First-principles data

Pb₂MgSnSe₄ (No. 10), uniaxial [010] strain of +2.25%
functional: PBEsol
lowest optical phonon at the zone centre (negative if imaginary): 36.36 cm⁻¹

Ga₂BiAsO₈ (No. 65), cell parameters taken from Ga₂BiSbO₈
functional: PBEsol
remark: doubtful: differences from other cells or methods may come from unequal k-meshes, smearings or other settings
lowest optical phonon at the zone centre (negative if imaginary): 100.5 cm⁻¹

SbInF₆ (No. 148)
functional: PET-OMat-S (machine-learned potential)
lowest optical phonon at the zone centre (negative if imaginary): 68.47 cm⁻¹

CaCuNiGa2 (I-4m2)
functional: SevenNet-l3i5 (machine-learned potential)
lowest optical phonon at the zone centre (negative if imaginary): 66.86 cm⁻¹

Na₂MgSbH (No. 123)
functional: PET-MAD-S 1.6 (machine-learned potential)
lowest optical phonon at the zone centre (negative if imaginary): -359.9 cm⁻¹

CaIrRuSi2 (I-4m2), on the lattice of CaIrRuGe2
functional: PBEsol
lowest optical phonon at the zone centre (negative if imaginary): 146.2 cm⁻¹

GeTiO₄ (No. 14)
functional: PBEsol
lowest optical phonon at the zone centre (negative if imaginary): 36.24 cm⁻¹
mean lattice thermal conductivity at 300 K: 7.391 W/(m K)
mean lattice thermal conductivity at 300 K with a single isotope of each element: 7.444 W/(m K)

MgAu₂GeO₄ (No. 82), cell parameters taken from MgAg₂GeO₄
functional: PBEsol
lowest optical phonon at the zone centre (negative if imaginary): -126.3 cm⁻¹

In₄AsSb₃ (No. 25), (001) in-plane biaxial strain of -2%
functional: PBEsol
lowest optical phonon at the zone centre (negative if imaginary): 33.24 cm⁻¹

TeAsF (P3m1)
functional: BEEF-vdW
lowest optical phonon at the zone centre (negative if imaginary): 10.65 cm⁻¹

Cu₂AgZn (No. 123), cell parameters taken from Pd₂AgZn
functional: HSE03
lowest optical phonon at the zone centre (negative if imaginary): 92.00 cm⁻¹

trigonal elemental selenium (No. 152), uniaxial [11̄00] strain of +1.5%, laterally clamped
functional: rVV10
remark: doubtful: it relaxed to a cell whose proportions differ from the given one's by over 8%
lowest optical phonon at the zone centre (negative if imaginary): 110.5 cm⁻¹

PbCdSe₂ (No. 160), cell parameters taken from PbHgSe₂
functional: r²SCAN+rVV10
lowest optical phonon at the zone centre (negative if imaginary): 23.51 cm⁻¹

sodium metaborate (No. 36)
functional: r2SCAN
lowest optical phonon at the zone centre (negative if imaginary): 47.06 cm⁻¹

NbWAl (Imma)
functional: HSE06
lowest optical phonon at the zone centre (negative if imaginary): 85.13 cm⁻¹

Si3GeC6 (Cm), -1.5% biaxial strain in the (100) plane
functional: r2SCAN
lowest optical phonon at the zone centre (negative if imaginary): 172.0 cm⁻¹